First-principles data

Calculations on the O self-interstitial (O$_{i}$) in monoclinic HfO$_2$ (No. 14) (most favourable atomic arrangement for each defect charge) with HSE06 (remark: not checked against measurements) yield a relaxation volume for q = -2, E$_F$ at the VBM of 2.4 Å3, a relaxation volume at charge -2, Fermi level at the bottom of the conduction band of 2.3 Å3, a gradient of formation energy against tensile biaxial strain, (001) plane, charge -2, p-type limit (E$_F$ at VBM) of -6 meV/% and a formation energy strain slope, uniaxial tension ∥ [100], q = -2, E$_F$ − E$_{VBM}$ = 0 of -3 meV/%. Calculations on Y at a substitutional site (YSi) in diamond cubic Si (most favourable atomic arrangement for each defect charge) with r²SCAN yield an Ω$_{rel}$ at q = 0 of 11.4 Å3, a minimum dE_f/dε over defect orientations for biaxial tensile strain in the (001) plane, charge state 0 of -128 meV/%, an upper bound over defect orientations of the formation energy change per unit tensile biaxial strain in the (001) plane, defect charge 0 of -66 meV/%, a dE_f/dε for uniaxial stress ∥ [110] (ε > 0 in tension, q = 0, min. over orientations) of -85 meV/% and a maximum ∂E$_{form}$/∂ε over orientations, uniaxial tension along [110] with lateral relaxation, charge state 0 of -25 meV/%. With r²SCAN, we obtain for the F–vacancy complex (FO–VO) in wurtzite ZnO (in the lowest-lying minimum on its diffusion path) (remark: a rival form or path lies close; not checked against measurements) a relaxation volume for q = +1, E$_F$ at the VBM of -4.0 Å3 and a relaxation volume at charge +1, Fermi level at the bottom of the conduction band of -2.3 Å3. Calculations on interstitial Ni in 4H-SiC (P63mc) (in its lowest form at each charge) with r²SCAN (remark: not checked against measurements) yield an Ω$_{rel}$ at q = 0 of 8.5 Å3, a slope of the defect formation energy versus biaxial strain in the (001) plane (tensile positive) for charge state 0 of -220 meV/% and a dE_f/dε (uniaxial stress ∥ [100], tensile ε > 0, q = 0) of -88 meV/%. With DD-r2SCAN, we obtain for the vacancy–H complex (V$_{Al}$–H$_{i}$) in wurtzite AlN (most favourable atomic arrangement for each defect charge) (remark: not checked against measurements) a relaxation volume for q = -2, E$_F$ at the VBM of 4.5 Å3, a relaxation volume at charge -2, Fermi level at the bottom of the conduction band of -9.6 Å3, a gradient of formation energy against tensile biaxial strain, (001) plane, charge -2, p-type limit (E$_F$ at VBM) of -328 meV/%, a strain derivative of the defect formation energy for uniaxial stress along [100] (tensile strain positive), charge state -2, E$_F$ at the VBM, minimum over defect orientations of -126 meV/% and a maximum strain derivative of the defect formation energy over orientations, uniaxial tension along [100], charge state -2, Fermi level at the VBM of -112 meV/%. With r²SCAN, we obtain for the Mg–vacancy complex (MgGa–VGa) in wurtzite GaN (No. 186) (in the lowest-lying minimum on its diffusion path) (remark: the pair may not be bound; a rival form or path lies close; an unsure charge correction; not checked against measurements) a relaxation volume for q = -4, E$_F$ at the VBM of 8.6 Å3 and a relaxation volume at charge -4, Fermi level at the bottom of the conduction band of -14.3 Å3. With RPBE, we obtain for Nb on Mo's site in Mo (Im-3m) (remark: the same calculation in PBEsol missed its lab check) a relaxation volume ΔV$_{rel}$ of 2.1 Å3, a strain derivative of the formation energy under tensile biaxial strain in the (110) plane of -36 meV/% and a strain derivative of the defect formation energy under uniaxial tension along [100] of -16 meV/%. Calculations on the Si–vacancy complex (SiHf–VO) in ordered Hf$_{0.5}$Zr$_{0.5}$O$_2$ (No. 7) (ordered alloy, ground-state structure in each charge state) with HSE06 (remark: not checked against measurements) yield a relaxation volume for q = +2, E$_F$ at the VBM of -2.9 Å3, a relaxation volume at charge +2, Fermi level at the bottom of the conduction band of 0.6 Å3, a gradient of formation energy against tensile biaxial strain, (001) plane, charge +2, p-type limit (E$_F$ at VBM) of 54 meV/% and a formation energy strain slope, uniaxial tension ∥ [100], q = +2, E$_F$ − E$_{VBM}$ = 0 of -36 meV/%. With r²SCAN, we obtain for Cr on Al's site in alpha-Al2O3 (R-3c) (in its lowest form at each charge) (remark: not checked against measurements) an Ω$_{rel}$ at q = 0 of 3.2 Å3. Calculations on the F–N complex (FO–NO) in InGaZnO$_4$ (No. 10) (cation-ordered cell, minimum-energy defect configuration for every charge state) with r²SCAN (remark: the pair may not be bound; not checked against measurements) yield a relaxation volume for q = +3, E$_F$ at the VBM of 18.9 Å3 and a relaxation volume at charge +3, Fermi level at the bottom of the conduction band of 28.4 Å3. Calculations on the Zr self-interstitial (Zr$_{i}$) in baddeleyite (ZrO$_2$) (most favourable atomic arrangement for each defect charge) with HSE06 (remark: not checked against measurements) yield a relaxation volume for q = +3, E$_F$ at the VBM of 19.3 Å3 and a relaxation volume at charge +3, Fermi level at the bottom of the conduction band of 17.6 Å3. With HSE06, we obtain for Br replacing O (BrO) in quartz (SiO$_2$) (No. 154) (most favourable atomic arrangement for each defect charge) (remark: not checked against measurements) a relaxation volume for q = +1, E$_F$ at the VBM of 22.0 Å3, a relaxation volume at charge +1, Fermi level at the bottom of the conduction band of 38.9 Å3, a gradient of formation energy against tensile biaxial strain, (001) plane, charge +1, p-type limit (E$_F$ at VBM) of -79 meV/%, a strain derivative of the defect formation energy for uniaxial stress along [100] (tensile strain positive), charge state +1, E$_F$ at the VBM, minimum over defect orientations of -67 meV/% and a maximum strain derivative of the defect formation energy over orientations, uniaxial tension along [100], charge state +1, Fermi level at the VBM of -21 meV/%.